Computed values

[r2SCAN on HSE06 geometries] hafnon (HfSiO4), Y substitutional on Hf paired with an Al substitutional on Si (YHf–AlSi), charge -1, spin 1/2, about Cs symmetry: net spin magnetization summed over all Al sites = -0.01 electrons, net spin magnetization summed over all Hf sites = -0.01 electrons, net spin magnetization summed over all O sites = 1.03 electrons, net spin magnetization summed over all Si sites = 0.00 electrons, net spin magnetization summed over all Y sites = -0.01 electrons
[PBEsol on HSE06 geometries] alpha-Al2O3 (R-3c), N substitutional on O paired with a Mg substitutional on Al (NO–MgAl), charge -1, spin 1/2, about C1 symmetry: net spin magnetization summed over all Al sites = 0.01 electrons, net spin magnetization summed over all Mg sites = 0.02 electrons, net spin magnetization summed over all N sites = 0.78 electrons, net spin magnetization summed over all O sites = 0.19 electrons
[DD-PBE0 on HSE06 geometries] ordered Hf0.5Zr0.5O2 (Pc), La substitutional on Hf paired with an Al substitutional on Hf (LaHf–AlHf), polar orthorhombic phase, Hf and Zr in alternate (001) planes, charge -1, spin 1/2, about C1 symmetry (remark: this charge is never the stable one): net spin magnetization summed over all Al sites = -0.01 electrons, net spin magnetization summed over all Hf sites = 0.00 electrons, net spin magnetization summed over all La sites = 0.01 electrons, net spin magnetization summed over all O sites = 1.01 electrons, net spin magnetization summed over all Zr sites = -0.01 electrons
[r2SCAN on HSE06 geometries] AlN, N vacancy paired with a Li substitutional on Al (VN–LiAl), charge -2, spin 1/2, about Cs symmetry: net spin magnetization summed over all Al sites = 0.70 electrons, net spin magnetization summed over all Li sites = 0.01 electrons, net spin magnetization summed over all N sites = 0.28 electrons
[r2SCAN on HSE06 geometries] cubic Y2O3, Al substitutional on Y paired with an Al substitutional on Y (AlY–AlY), charge -1, spin 1/2, on the Y site with 6 O at a mean 2.28 Å and the Y site with 6 O at a mean 2.28 Å, about C1 symmetry: net spin magnetization summed over all Al sites = 0.01 electrons, net spin magnetization summed over all O sites = 0.38 electrons, net spin magnetization summed over all Y sites = 0.61 electrons
[r2SCAN on HSE06 geometries] monoclinic HfO2, Ta substitutional on Hf paired with an Al substitutional on Hf (TaHf–AlHf), charge +1, spin 1/2, about C1 symmetry (remark: a lower, rearranged state exists): net spin magnetization summed over all Al sites = -0.01 electrons, net spin magnetization summed over all Hf sites = -0.03 electrons, net spin magnetization summed over all O sites = 1.04 electrons, net spin magnetization summed over all Ta sites = 0.00 electrons
[PBEsol on HSE06 geometries] sinoite (Si2N2O), F substitutional on O paired with an Al substitutional on Si (FO–AlSi), charge -1, spin 1/2, about C1 symmetry (remark: this charge is never the stable one): net spin magnetization summed over all Al sites = 0.12 electrons, net spin magnetization summed over all F sites = 0.15 electrons, net spin magnetization summed over all N sites = 0.23 electrons, net spin magnetization summed over all O sites = 0.04 electrons, net spin magnetization summed over all Si sites = 0.46 electrons
[r2SCAN on HSE06 geometries] ZrSiO4 (I41/amd), Al on Si's site next to interstitial H, charge -1, spin 1/2, about C1 symmetry (remark: this charge is never the stable one): net spin magnetization summed over all Al sites = 0.00 electrons, net spin magnetization summed over all H sites = 0.02 electrons, net spin magnetization summed over all O sites = 0.19 electrons, net spin magnetization summed over all Si sites = 0.02 electrons, net spin magnetization summed over all Zr sites = 0.77 electrons
[r2SCAN on HSE06 geometries] rutile SnO2, F substitutional on O paired with an Al substitutional on Sn (FO–AlSn), charge +1, spin 1/2, about Cs symmetry: net spin magnetization summed over all Al sites = -0.01 electrons, net spin magnetization summed over all F sites = 0.00 electrons, net spin magnetization summed over all O sites = 1.03 electrons, net spin magnetization summed over all Sn sites = -0.02 electrons
[HSE06] MgO, B substitutional on Mg paired with an Al substitutional on Mg (BMg–AlMg), charge +1, spin 1/2, about Cs symmetry: net spin magnetization summed over all Al sites = 0.00 electrons, net spin magnetization summed over all B sites = 0.66 electrons, net spin magnetization summed over all Mg sites = 0.05 electrons, net spin magnetization summed over all O sites = 0.29 electrons
[r2SCAN on HSE06 geometries] monoclinic ZrO2 (P21/c), Al on Zr's site next to Cl on O's site, charge +1, spin 1/2, on the O site with 3 Zr at a mean 2.09 Å, about C1 symmetry (remark: this charge is never the stable one): net spin magnetization summed over all Al sites = 0.00 electrons, net spin magnetization summed over all Cl sites = 0.06 electrons, net spin magnetization summed over all O sites = 0.98 electrons, net spin magnetization summed over all Zr sites = -0.03 electrons